Computed values

compound  case  theory  remark  reaction threshold energy from thermochemistry at 0 K [eV]
gas-phase ion-pair formation e⁻ + Ge(OMe)2 → Ge(OMe)⁺ + OCH3⁻ + e⁻  -  PBE0-D3(BJ)//ωB97X-D3(BJ)  not checked against measurements  8.92
gas-phase dissociative ionization e⁻ + ZrCpH → ZrH⁺ + Cp + 2 e⁻  -  ωB97M-V//ωB97X-D3(BJ)  not checked against measurements; unsure, as CCSD(T) disagrees  11.15
the gas-phase dissociative ionization e⁻ + TaCl(NH2) → Ta(NH2) + Cl⁺ + 2 e⁻  -  ωB97M-V//ωB97X-D3(BJ)  not checked against measurements; a ground state's spin is unsure; spin-contaminated  18.01
dissociative attachment of an electron to an isolated Ir(C3H5) molecule to give the allyl anion and atomic iridium  -  r2SCAN-D4//ωB97X-D3(BJ)  not checked against measurements; includes a large, rough spin-orbit shift  2.74
electron-impact fragmentation of La(SH)<sub>3</sub> gas into the positive ion La(SH)<sub>2</sub>⁺ and the negative ion SH⁻  -  ωB97M-V//ωB97X-D3(BJ)  not checked against measurements  7.43
gas-phase dissociative ionization e⁻ + Htriaz → (CH3)2CHNN⁺ (as loosely held pieces) + NHiPr + 2 e⁻  parent molecule: 1,3-diisopropyltriazene  B2GP-PLYP-D3(BJ)//ωB97X-D3(BJ)  this method's mean absolute error is over its lab check's limit  8.22
dissociative electron attachment to gas-phase FeH(CO) producing FeH⁻ and CO  -  ωB97M-V//ωB97X-D3(BJ)  not checked against measurements  0.43
electron-impact fragmentation of Mo(CO)<sub>2</sub> gas into the anion Mo(CO)⁻ and the cation CO⁺  -  r2SCAN-D4//ωB97X-D3(BJ)  not checked against measurements; a ground state's spin is unsure  15.09
process e⁻ + IrCl2(NH2) → IrCl2 + NH2⁻ (dissociative attachment, gas phase)  -  B2GP-PLYP-D3(BJ)//ωB97X-D3(BJ)  not checked against measurements  2.21
electron-impact fragmentation of Ru(CO)(N<sub>2</sub>) gas into the anion Ru(N<sub>2</sub>)⁻ and the cation CO⁺  -  B2GP-PLYP-D3(BJ)//ωB97X-D3(BJ)  not checked against measurements  15.44
gas-phase dissociative electron attachment e⁻ + ZnEtF → ZnEt⁻ + F  -  ωB97M-V//ωB97X-D3(BJ)  not checked against measurements  4.70
the gas-phase ion-pair formation e⁻ + Hf(OH)3 → Hf(OH)2⁺ + OH⁻ + e⁻  -  ωB97M-V//ωB97X-D3(BJ)  not checked against measurements  10.29